PET-OMat-S (machine-learned potential) gives HfLi<sub>4</sub>Zn (space group F-43m) a G<sub>VRH</sub> of 18.89 GPa, a Hill-averaged Young's modulus of 48.68 GPa, an elastic stiffness coefficient c<sub>11</sub> of 59.19 GPa, an elastic stiffness coefficient c<sub>12</sub> of 27.98 GPa, an elastic stiffness coefficient c<sub>44</sub> of 21.46 GPa and a Poisson's ratio from the Hill-averaged bulk and shear moduli of 0.289.
MACE-MPA-0 (machine-learned potential) gives CoGa<sub>2</sub>Ir (space group P4/mmm) a G<sub>VRH</sub> of 65.28 GPa, a Hill-averaged Young's modulus of 177.1 GPa, an elastic stiffness coefficient c<sub>11</sub> of 269.6 GPa, an elastic stiffness coefficient c<sub>12</sub> of 167.7 GPa, an elastic stiffness coefficient c<sub>13</sub> of 177.4 GPa and an elastic stiffness coefficient c<sub>33</sub> of 269.4 GPa.